Calculated properties

crystal, system, functional, remark, activation energy from the adsorbed reactant [eV]
(CH3)2NNH2* to N(CH3)2* + NH2* conversion on an acac-precovered Ru(0001) surface (2.5 acac per nm²), "1.59 nm² cell, acac: acetylacetonate", r²SCAN+rVV10//rev-vdW-DF2, the same calculation in rev-vdW-DF2 missed its lab check on clean surfaces' barriers, 0.52